DFT results

| Formula | Space group | Method | Result |
|---|---|---|---|
| RaAl(BO3)F2 | P63/m | r2SCAN with spin–orbit coupling | spin-orbit-induced spin splitting in the valence band 0.00 meV; k-linear spin-splitting coefficient of the valence band 0.00 eV Å; magnitude of the conduction-band spin splitting 0.00 meV; conduction-band spin-splitting coefficient α 0.00 eV Å |
| Sr2(CN2)BrCl | Cm, #8 | r2SCAN with spin–orbit coupling | spin-orbit-induced spin splitting in the valence band 1 meV; magnitude of the conduction-band spin splitting 0.00 meV |